DFT results

crystal  functional  remark  result
amorphous As47Ge11.5Se29.5Te12  a learned potential  -  mass density 4.551 g/cm^3; atomic number density ρ0 33.34 atoms/nm³; mean coordination number ⟨r⟩ 2.733
melt-quenched amorphous ZrSrOx (Zr:Sr = 81:19)  r²SCAN+rVV10  a learned potential made the glass  mass density 5.190 g/cm^3; E-modulus 110 GPa; mean number of nearest neighbours around a cation 6.49; avg. bond length 2.232 angstrom; per-atom formation energy -3.61 eV per atom
melt-quenched amorphous aluminum boron zirconium oxynitride (Al0.7B0.25Zr0.05O1.053N0.315)  r²SCAN+rVV10  a learned potential made the glass  mass density 3.037 g/cm^3; E-modulus 147 GPa; mean number of nearest neighbours around a cation 4.15; avg. bond length 1.780 angstrom; per-atom formation energy -2.60 eV per atom
melt-quenched amorphous ZnSiOx (Zn:Si = 80:20)  r²SCAN+rVV10  a learned potential made the glass  mass density 4.846 g/cm^3; E-modulus 84.9 GPa; mean number of nearest neighbours around a cation 4.17; avg. bond length 1.916 angstrom; per-atom formation energy -1.94 eV per atom
amorphous Sb50S50  r²SCAN+rVV10  a learned potential made the glass  mass density 4.469 g/cm^3; E-modulus 21.6 GPa; mean coordination 2.57; avg. bond length 2.577 angstrom; per-atom formation energy -0.143 eV per atom
melt-quenched amorphous Ga–Ge–Te (22 at.% Ga, 31 at.% Ge and 47 at.% Te)  r²SCAN+rVV10  a learned potential made the glass  mass density 5.356 g/cm^3; E-modulus 34.2 GPa; mean coordination 3.28; avg. bond length 2.634 angstrom; per-atom formation energy -0.0862 eV per atom
melt-quenched amorphous Ti0.25Ge0.13Al0.05Te0.57Ox  r²SCAN+rVV10  a learned potential made the glass  mass density 4.865 g/cm^3; E-modulus 55.0 GPa; mean number of nearest neighbours around a cation 4.31; avg. bond length 1.907 angstrom; per-atom formation energy -1.81 eV per atom
amorphous Mo55W34Al11  r2SCAN  a learned potential made the glass  mass density 12.21 g/cm^3; mean coordination 12.8; avg. bond length 2.864 angstrom; per-atom formation energy 0.285 eV per atom
melt-quenched amorphous Bi0.61Pb0.39Ox  r²SCAN+rVV10  a learned potential made the glass  mass density 8.443 g/cm^3; E-modulus 33.2 GPa; mean number of nearest neighbours around a cation 4.43; avg. bond length 2.269 angstrom; per-atom formation energy -1.24 eV per atom
amorphous Ge33Te45Se22  r²SCAN+rVV10  a learned potential made the glass  mass density 5.100 g/cm^3; E-modulus 21.8 GPa; mean coordination 2.69; avg. bond length 2.570 angstrom; per-atom formation energy -0.0272 eV per atom
melt-quenched amorphous zirconium aluminum oxynitride (Zr0.89Al0.11O1.615N0.22)  r²SCAN+rVV10  a learned potential made the glass  mass density 5.350 g/cm^3; E-modulus 145 GPa; mean number of nearest neighbours around a cation 6.22; avg. bond length 2.116 angstrom; per-atom formation energy -3.35 eV per atom
a-Co–Hf–B (80 at.% Co, 8 at.% Hf and 12 at.% B)  r2SCAN  a learned potential made the glass  mass density 9.468 g/cm^3; mean coordination 12.1; avg. bond length 2.489 angstrom; per-atom formation energy 0.00151 eV per atom